PbS(110) (Fm-3m)/BaSnO3(110) (Pm-3m) junction, fit 2 | r2SCAN+rVV10 | work of separation (WoS) 1.04 J/m² | shortest interfacial contact distance 2.73 Å | interfacial dipole 0.312 eV